First-principles data

With LDA, we obtain for carbon-site oxygen (O_C) in iron carbide Fe4C (space group Pm-3m) (with 25% oxygen) an a-axis lattice constant of 3.656 angstrom.
Calculations on the (010) face of cadmium mercury zinc telluride CdHg2Zn2Te5 (space group Cm) (d_slab = 4.4 Å) with PET-OMat-S (machine-learned potential) yield a specific surface energy of 0.12 J/m².